Task: estimate the PBEsol on HSE06 geometries result for a pair made of Nb replacing Zr and Si replacing Zr in m-ZrO2 (charge 0, spin 1/2, about C1 symmetry, nucleus: Si with 4 O at 1.64 to 1.72 Å, part of the defect, 3.8 Å from the atom with the most spin).
Answer: net spin on the atom (in its Voronoi cell) 0.001 electrons

Task: estimate the LDA on PBEsol geometries result for randomly distributed Zr_Ti substitutional defects in TiSi2 (Fddd) (24.8 defects per 100 lattice sites, i.e. 74% of the Ti sublattice).
Answer: density of states at the Fermi level 0.36 states/(eV atom)

Task: estimate the optB88-vdW//rev-vdW-DF2 result for the elementary step Al(CH3CH(CH2)CH3)3* → Al(CH3CH(CH2)CH3)2* + CH3CH(CH2)CH3* on a CO-precovered (7.3 nm⁻²) Al/Ni-terminated NiAl(110) slab (1.64 nm² surface supercell) (remark: the same calculation in rev-vdW-DF2 missed its lab check on clean surfaces' barriers; the barrier may be far too high, as the top wasn't joined to the reactant; any barrier to entering the layer is left out; no saddle, as the path falls straight to the products).
Answer: energy of the proposed path's top relative to the gas-phase reactant -0.30 eV

Task: estimate the HSE06//r²SCAN+rVV10 result for the removal of one surface atom as GaBr3(g) on GaN (0001) face bearing NH3 on one in four first-layer Ga atoms and NH2 on all the others, once Br has displaced 2.9 NH2/nm² (surface unit cell of 1.05 nm²) (remark: not checked against measurements; a rebuilt layer, which a real surface needn't reach; an upper bound; the polar slab has an unscreened field).
Answer: removal energy (at the easiest site found, with any ligands taken from the surface) 5.16 eV

Q: What does rev-vdW-DF2 give for solid Li2(diglyme)(hfac)2(H2O) (molecular solid with P-1 symmetry, 2-formula-unit primitive cell, idealized ordered version of a disordered crystal)?
A: The lowest optical phonon wavenumber at Γ is 16 cm-1.

Q: What does ωB97X-D3(BJ) give for the product adduct of the vapor-phase abstraction step Si(OCH3)4 + O → Si(OCH2)(OCH3)3 + OH (triplet electronic state)?
A: The C-H distance (bond that the reaction breaks) is 2.23 Å, the C-H Mayer bond order (bond that the reaction breaks) is 0.10, the O-H distance (bond that the reaction forms) is 0.99 Å and the O-H Mayer bond order (bond that the reaction forms) is 0.94.

Q: What does HSE06 on r²SCAN geometries give for an O atom (neighbours Ga at 1.83 Å (which has 4 O), Ga at 1.92 Å (4 O), Ga at 1.96 Å (5 O), Zn at 2.39 Å (5 O); 3.71 Å from the defect) at an O vacancy (charge +2; the missing O was bonded to 3 Ga; nearest metals Ga at 1.9 Å, Ga at 2.6 Å, Ga at 2.8 Å, Ga at 3.0 Å and Ga at 3.0 Å) in non-crystalline Ga-Zn oxide of metal composition Ga:Zn = 5:1 (remark: such values missed their lab check; a learned potential made the glass; includes a lasting rearrangement of the glass; the sign means little, as η is near 1)?
A: The quadrupole coupling C_Q of ¹⁷O is -3.41 MHz and the field-gradient asymmetry η is 1.

Q: What does r²SCAN+rVV10//rev-vdW-DF2 give for H2 adsorbed on Si-terminated PtSi(011) (axes b < a < c) precovered with 11.4 F per nm² (1.58 nm² cell) (remark: the same calculation in rev-vdW-DF2 missed its lab check on clean surfaces; the surface itself rearranges; the layer rearranges into a lower form than its reference; an adsorbed state may be short-lived; the search may have missed a lower arrangement of the layer; may include a further rebuilding of the surface; the layer is metastable)?
A: The adsorption energy (negative if bound) is -0.06 eV and the change in adsorption energy from the clean surface (positive if weaker) is -0.01 eV.